1. beta-Si3N4, manganese atom occupying a silicon lattice site (Mn_Si), charge -2, spin 5/2, about Cs symmetry, nucleus: N with 2 Si at 1.64 Å and 1 Mn at 1.99 Å, 1.99 Å from the atom with the most spin: DD-PBE0 on HSE06 geometries a_iso(¹⁴N) 1.13 MHz, ¹⁴N dipolar HFCC A_dip (A∥ = A_iso + 2A_dip) 0.45 MHz, ¹⁴N nuclear quadrupole coupling constant 1.45 MHz, integrated spin magnetization in the atom's Voronoi volume 0.074 electrons
2. non-crystalline In-Ga oxide of metal composition In:Ga = 2:1, In atom (bonded to 5 O; 2.97 Å from the defect) at an O vacancy holding one H (charge +1; as H on metal; the missing O was bonded to 1 In and 2 Ga; nearest metals Ga at 2.1 Å, Ga at 2.5 Å, In at 3.1 Å, Ga at 3.2 Å and Ga at 3.6 Å): LAK on r2SCAN geometries (remark: such values missed their lab check, which had only other elements; a learned potential made the glass) nuclear quadrupole interaction constant C_Q(¹¹⁵In) 260 MHz
3. quartz (SiO2) [No. 154], hafnium atom occupying a silicon lattice site (Hf_Si): HSE06 hybrid DFT (remark: this charge state isn't settled) shortest Hf–O bond length, q = 0 1.91 Å, displacement of Hf from the lattice site in charge state 0 0.16 Å, shortest Hf–O bond length, q = -2 1.92 Å, displacement of Hf from the lattice site in charge state -2 0.57 Å
4. bare Ru(0001), C atom (in C8H20N2Si; bonded to N and 3 C; C-N 1.51 Å, C-C 1.52 to 1.53 Å) of reacted SiH2(NHtBu)2 (split into C8H21N2Si (on Ru) and H (on Ru)), coverage 0.63 per nm²: r2SCAN ΔSCF on r2SCAN+rVV10 geometries (remark: its lab check passed, but had no case like this; other products may be lower) binding energy E_b of the carbon 1s level with respect to the Fermi energy after calibration to one experimental line 286.05 eV